Calculations on Zr2AlC MAX phase (P63/mmc) with r²SCAN+rVV10 (remark: doubtful: it includes the strain energy of another functional's geometry) yield an E_f of -0.78 eV/atom. Calculations on monoclinic MgZnBr4 (P2/m, #10) with MACE-MPA-0+D3(BJ) (machine-learned potential) yield an E_f of -1.45 eV/atom. Calculations on Ti2RuCu (P21/m) with DFT-LDA yield an E_f of -0.22 eV/atom. Calculations on trigonal In2F (P-3m1, #164) with SevenNet-0 (machine-learned potential) yield an E_f of -0.96 eV/atom. With MACE-MPA-0 (machine-learned potential), we obtain for InAlN2 (P4/mmm) an E_f of -0.25 eV/atom. With r²SCAN+D3(BJ), we obtain for Ga6PAs5 (Cm) (remark: doubtful: it includes the strain energy of another functional's geometry) an E_f of -0.45 eV/atom. Calculations on CoGa2 (P4/mmm) with DFT (PBE) yield an E_f of -0.22 eV/atom. Calculations on tetragonal MoSiC2 (P-4m2, #115) with DFT (PBEsol) yield an E_f of 0.41 eV/atom.